DFT results

Calculations on a pair of neutral V and Y atoms in vacuum (lowest electronic state found) with scalar-relativistic r²SCAN yield a highest occupied orbital energy (0.25 Å apart) of -4.09 eV, a highest occupied orbital energy (0.3 Å apart) of -5.17 eV, a highest occupied orbital energy (0.35 Å apart) of -4.05 eV, a highest occupied orbital energy (0.4 Å apart) of -4.88 eV, a highest occupied orbital energy (0.45 Å apart) of -4.10 eV and a highest occupied orbital energy (0.5 Å apart) of -4.62 eV.
Calculations on a substitutional W impurity at the Hf site (W_Hf) in monoclinic HfO2 (net spin 1 μB at charge +1 and 2 μB at charge 0) with HSE06 (remark: the host also self-traps holes; such values missed their lab check) yield an emission width at 0 K (hole capture at charge 0) of 0.53 eV.
With HSE06, we obtain for N on O's site in amorphous InGaZnO4 of low density (5.24 g/cm³) (mean over 6 sites with 2 Ga + 1 Zn around the replaced O) (remark: a learned potential made the glass; not checked against measurements, and a related check on crystals missed; a single hole may be bound too weakly) a transition level below conduction band (+1/0) of 1.35 eV, a transition level below conduction band (0/-1) of 0.56 eV, a transition level above valence band (+1/0) of 1.14 eV and a transition level above valence band (0/-1) of 1.93 eV.
With LAK + Boltzmann transport, we obtain for Si-terminated fluorite CoSi2(111) with one adsorbed C atom per cell (cut with its top layer 0.77 Å above the next (Co) layer, 147 Å² surface cell) (remark: the same calculation in r2SCAN missed its lab check on pure metals) a diffuseness 1 - p of electron scattering (share of drift momentum lost, 0 if specular) of 0.525, an added resistivity times thickness per surface of a thick film of 10.01 μΩ cm nm, a diffuse-scattering cross-section per defect of 33.4 Å² and a rise in resistivity times thickness over the clean surface's, scaled to one defect per nm² of 6.36 μΩ cm nm.